According to HSE06, W_Zr in orthorhombic ordered Hf0.5Zr0.5O2 in Cmmm, No. 65 has a distance from the W atom to its nearest neighbour, O (charge -1) of 2.12 Å and a displacement of the W atom from the lattice site (charge -1) of 0.00 Å.